compound  case  functional  remark  ionisation energy [eV]
CaTlSCl  2D sheet, two layers, parallel, Tl over Ca  HSE  doubtful  7.52